crystal & symmetry & case & method & remark & E_form [eV] \\
\hline
C3Se2Cl4 & P21/m & neutral Se vacancy, 36-atom cell, from the pure elements & rVV10 & - & 1.78 \\
YNiSn & P31m, No. 157 & neutral Ni monovacancy (VNi) (next to 6 Sn and 3 Y), 27-atom supercell, elemental reference states & DFT-HSE06 & doubtful: it includes the strain energy of another functional's geometry & 1.61 \\
MnAt2 & C2/m, No. 12 & neutral Cu at an interstitial site (Cu_i), 36-atom supercell, At-rich conditions & r²SCAN+rVV10 & doubtful & 2.55 \\
InBi4Te7 & P-3m1, No. 164 & neutral Te monovacancy (VTe) (site 3 of 4), 36-atom supercell, elemental reference states & HSE06+D3(BJ) & doubtful: it includes the strain energy of another functional's geometry & 2.24 \\
HZn2BO4 & P21 & neutral Zn vacancy (site 2 of 2), 32-atom cell, from the pure elements & SevenNet-l3i5 (machine-learned potential) & - & 5.86 \\
Ta3NbTi2C6 & P3m1 & neutral C vacancy (site 2 of 6), 48-atom cell, from the pure elements & PET-OMAD-S (machine-learned potential) & - & 0.55 \\
Mo4Pt3Ag & Cmm2, No. 35 & neutral Ag monovacancy (VAg), 32-atom supercell, elemental reference states & MACE-MPA-0 (machine-learned potential) & - & 0.89 \\
Sr5InGe2 & Fmmm & neutral Sr vacancy (14-fold site), 32-atom cell, from the pure elements & DFT-HSE06 & doubtful: it includes the strain energy of another functional's geometry & 1.66 \\
AuAg5In2 & Pbam & neutral In vacancy, 32-atom cell, from the pure elements & mBEEF & doubtful: it includes the strain energy of another functional's geometry & 0.81 \\
CoPdNi2 & Cm, No. 8 & neutral antisite Co on the Pd sublattice (CoPd), 36-atom supercell, elemental reference states & MACE-MPA-0 (machine-learned potential) & - & 0.02 \\
Zr2AuAg & P4mm, No. 99 & neutral C at an interstitial site (C_i), 32-atom supercell, elemental reference states & r²SCAN+SOC & doubtful: it includes the strain energy of another functional's geometry & 0.46 \\
YAlGe2O7 & C2, No. 5 & neutral Ge monovacancy (VGe), 33-atom supercell, elemental reference states & DFT-HSE06 & - & 11.36 \\